DFT results

| Compound | Space group | System | Theory | Lattice parameter a [Å] | c-axis lattice parameter [Å] | Mean dopant-site bond length (CN = 12) [Å] | Relative change in volume per atom [%] |
|---|---|---|---|---|---|---|---|
| MnFe4Ni15 | P4/mmm | substitutional molybdenum impurity at the iron site (site 1 of 2), 25% Mo | r²SCAN | 3.539 | 17.71 | 2.521 | 1.651 |
| NbPd12Al3 | P4/mmm | Zn substituting for Pd (site 2 of 5), 8.33% Zn | r²SCAN | 3.946 | 14.99 | 2.670 | -1.079 |